Simulation summary

r²SCAN, for the best-conducting or the mean polarisation run on ThSbTe2 (Amm2) finished: energy ħω_pl of the lowest plasma resonance (highest-conductivity or mean polarisation) = 16.15 eV
r²SCAN, for the best-conducting or the mean polarisation run on Li8Pt4GaSb3 (P-43m) (remark: above a zero of ε1 at 2.53 eV that is too damped to count) finished: energy ħω_pl of the lowest plasma resonance (highest-conductivity or mean polarisation) = 14.24 eV
r²SCAN, for the best-conducting or the mean polarisation run on ThPoTe3 (P4/nmm) finished: energy ħω_pl of the lowest plasma resonance (highest-conductivity or mean polarisation) = 15.99 eV
r²SCAN, for the best-conducting or the mean polarisation run on Sr2Pt (R-3m) finished: energy ħω_pl of the lowest plasma resonance (highest-conductivity or mean polarisation) = 5.62 eV